With DFT-PBEsol, we obtain for Ge2 Sn1(001) surface (No. 141) (9.0 Å layer with hydrogen surface passivation) a surface energy relative to the bulk and H2 molecules of 0.458 J/m². With rev-vdW-DF2, we obtain for Ge(101) surface (No. 136) (9.7 Å layer with hydrogen surface passivation) (remark: doubtful: it includes the strain energy of another functional's geometry) a surface energy relative to the bulk and H2 molecules of 0.426 J/m². Calculations on Ge5 Si1(010) surface (No. 11) (4.0 Å layer with hydrogen surface passivation) with DFT-PBEsol yield a surface energy relative to the bulk and H2 molecules of 0.282 J/m².